Computed values

compound & symmetry & system & method & result \\
\hline
Zr-Ru-Rh compound Zr$_{3}$RuRh$_{2}$ & P$\bar{3}$m1, No. 164 & (10$\bar{1}$0) slab, 11.9 Å thick & r2SCAN+rVV10+SOC & density of states N(E) averaged over approximately E$_{F}$ ± 0.2 eV 0.745 states/eV per atom \\
Mg8La & - & (110) film, about 14 Å thick ({100} on the underlying cubic axes), with Cd for the outermost Mg & HSE03+SOC & density of states N(E) averaged over approximately E$_{F}$ ± 0.2 eV 0.467 states/eV per atom \\
(010) Y$_{6}$N$_{5}$F surface & C2/m, No. 12 & 5.2 Å thick & AM05 & density of states N(E) averaged over approximately E$_{F}$ ± 0.2 eV 0.780 states/eV per atom \\
V-Sn compound V$_{2}$Sn & I4/mmm, No. 139 & - & DFT-HSE06 & density of states N(E) averaged over approximately E$_{F}$ ± 0.2 eV 0.474 states/eV per atom; mean Fermi speed 4.171 10⁵ m/s \\
(10$\bar{1}$1) AlB2-type TaB$_{2}$ surface & - & 16.6 Å thick & DFT-PBEsol & density of states N(E) averaged over approximately E$_{F}$ ± 0.2 eV 0.264 states/eV per atom \\
Ti-Zn-Ga compound Ti$_{3}$Zn$_{2}$Ga & Cmmm, No. 65 & (100) slab, 5.9 Å thick & HSE12s+SOC & density of states N(E) averaged over approximately E$_{F}$ ± 0.2 eV 0.675 states/eV per atom \\
YB$_{2}$C$_{2}$ & I4/mcm, No. 140 & - & DFT-r2SCAN & density of states N(E) averaged over approximately E$_{F}$ ± 0.2 eV 0.159 states/eV per atom \\
Y-Sc-Pd-Sn compound YScPd$_{4}$Sn$_{2}$ & R$\bar{3}$m, No. 166 & (11$\bar{2}$0) slab, 11.6 Å thick & r2SCAN+SOC & density of states N(E) averaged over approximately E$_{F}$ ± 0.2 eV 0.468 states/eV per atom \\
strontium iridium cobalt oxide SrIrCoO$_{6}$ & P312, No. 149 & (11$\bar{2}$0) slab, 10.1 Å thick & DFT-PBEsol & density of states N(E) averaged over approximately E$_{F}$ ± 0.2 eV 0.427 states/eV per atom; spin polarization around the Fermi energy -12.68 %; max. atomic spin moment m$_{s}$ 1.669 Bohr magnetons \\
(10$\bar{1}$0) Y$_{3}$PTe$_{2}$ surface & P$\bar{3}$m1, No. 164 & 7.1 Å thick & DFT-HSE06 & density of states N(E) averaged over approximately E$_{F}$ ± 0.2 eV 0.507 states/eV per atom \\
Y8Zn2In & C2/m & (110) surface, 14.4 Å film & BEEF-vdW & density of states N(E) averaged over approximately E$_{F}$ ± 0.2 eV 1.190 states/eV per atom \\
hafnium zirconium titanium arsenide HfZrTi$_{2}$As$_{2}$ & I4mm, No. 107 & (100) slab, 7.5 Å thick & DFT-r2SCAN & density of states N(E) averaged over approximately E$_{F}$ ± 0.2 eV 0.970 states/eV per atom \\